* Mg2SnF6 (P-62m), uniaxial [0001] strain of +1%: DFT (PBEsol) average lateral strain -0.249 %
* Ba3Au4In2 (C2/m), -1.6% uniaxial strain along [010]: DFT (PBEsol) density of states within about 0.2 eV of the Fermi energy 0.655 states/eV per atom, E_strained − E_unstrained 0.630 meV per atom, longitudinal stress in uniaxial tension (+) or compression (−) -0.441 GPa
* UZnGa (P63/mmc): PBEsol+D3(BJ)-ATM ΔE_f 0.0 eV atom⁻¹
* Re2NbSe2Te4 (P3m1): DFT-LDA magnetic moment 0.0 μB/atom
* HgB2C8N8 (P-3m1), at 1.5 GPa: r2SCAN+D3(BJ) cell volume per atom 15 Å^3/atom
* Nb2Hf2B3 (C2/m), biaxially strained by +2% in the (001) plane: PET-OMAD-S (machine-learned potential) E_strained − E_unstrained 11.13 meV per atom, mean in-plane stress (negative in compression) 6.250 GPa
* SnZnSi2O6 (R-3): rev-vdW-DF2 ΔE_f -2.2 eV atom⁻¹
* Zn3PbTe4 (R3m): r2SCAN meta-GGA average electron effective mass 0.50 mₑ
* rutile VO2 (P42/mnm), -1.2% uniaxial strain along [110]: r2SCAN meta-GGA density of states within about 0.2 eV of the Fermi energy 0.458 states/eV per atom, spin polarization near the Fermi level 100 %, maximum local spin moment 1.129 Bohr magnetons, E_strained − E_unstrained 2.322 meV per atom, longitudinal stress in uniaxial tension (+) or compression (−) -5.982 GPa
* MgHg5Te6 (P3m1): MVS theoretical direct band gap 1.226 eV
* TiTa3C2Ge2 (P3m1): PET-MAD-S 1.6 (machine-learned potential) (remark: without LO-TO splitting) highest phonon wavenumber at q = 0 (without LO–TO splitting) 575 cm-1
* Zn3Hg3S4Se2 (P3m1), uniaxial [11-20] strain of -0.75%: HSE06 hybrid DFT theoretical VBM–CBM gap 0.7 eV
* ordered Zn0.4Cd0.2Hg0.4Se0.4Te0.6 (P1), P1 site ordering, fraction of unlike pairs = 59%: Stillinger-Weber (force field) arithmetic mean of the Voigt and Reuss shear moduli 20.97 GPa, Hill Young's modulus E_H 55.51 GPa, Γ-point frequency of the computational cell's topmost phonon branch 296.6 cm-1, ΔE relative to the Cm ordered structure (54% unlike pairs) 3.586 meV per atom, Hill-averaged Poisson ratio 0.324, polycrystalline P-wave velocity 3.457 km s⁻¹
* AgBa2SbO6 (I4/m): DFT (PBEsol) (remark: without LO-TO splitting) highest phonon wavenumber at q = 0 (without LO–TO splitting) 655 cm-1
* NbTa4C4 (I4/m): OFR2 density of states within about 0.2 eV of the Fermi energy 0.343 states/eV per atom
* ZrSeTe (P21/m), at 2 GPa: HLE17 density of states within about 0.2 eV of the Fermi energy 0.124 states/eV per atom
* Ru3Al2NiPt4 (Amm2): HSE06 hybrid DFT density of states within about 0.2 eV of the Fermi energy 0.657 states/eV per atom
* Zr2Ba2N5 (P4/mmm), fixed Ba2Zr2O5 cell: DFT-LDA density of states within about 0.2 eV of the Fermi energy 0.827 states/eV per atom
* PbNiNa2O4 (P2/m): HSE06 hybrid DFT (remark: doubtful) directional harmonic mean hole mass ⟨1/m_h*⟩⁻¹ 1.608 mₑ
* HfFe2Al (P4/mmm), P4/mmm order with 67% unlike pairs: DFT (PBEsol) magnetic moment 0.2 μB/atom
* Ni3Pt2Ru3Mn2 (P4/mmm): v2-sregTM (remark: doubtful) density of states within about 0.2 eV of the Fermi energy 1.068 states/eV per atom, spin polarization near the Fermi level 4.67 %, maximum local spin moment 3.437 Bohr magnetons
* Co7Al (Fm-3m), +2.25% biaxial strain in the (001) plane: DFT (PBEsol) E_strained − E_unstrained 6.210 meV per atom, mean in-plane stress (negative in compression) 3.603 GPa
* Au3AgSn3 (Cm), -1% biaxial strain in the (100) plane: SevenNet-l3i5 (machine-learned potential) E_strained − E_unstrained 0.576 meV per atom, mean in-plane stress (negative in compression) -0.398 GPa
* Sr4SbNBr2 (P21/m): r2SCAN meta-GGA cell volume per atom 32 Å^3/atom